First-principles data

With GGA-PBE, we obtain for AlScLa2O6 (P4/mmm) a volume of 12.3 Å³/atom.